{"formula": "PtRhY", "sg": "Imma, orthorhombic", "case": "neutral V_Y, 36-atom cell", "xc": "r2SCAN", "mean outward shift of the defect site's first shell of neighbours [Å]": -0.077, "largest shift of a host atom [Å]": 0.598}
{"formula": "Co5Nb4Sb5", "sg": "I-4, tetragonal", "case": "neutral Co_Sb (9-fold site), 28-atom cell", "xc": "r2SCAN", "mean outward shift of the defect site's first shell of neighbours [Å]": -0.063, "largest shift of a host atom [Å]": 0.196}